Computed values

* InGaZnO4 (amorphous, quench rate = 270 K/ps), In atom (bonded to 5 O; 2.72 Å from the defect) at interstitial H (charge -1; as H on metal; nearest metals Zn at 1.6 Å, Zn at 1.8 Å, In at 2.7 Å, Zn at 3.2 Å and Zn at 3.6 Å): LAK on r²SCAN geometries (remark: such values missed their lab check, which had only other elements; a learned potential made the glass; the structure isn't a minimum in HSE06; usually not the lowest form at this charge) ¹¹⁵In NMR quadrupolar coupling parameter C_Q 182 MHz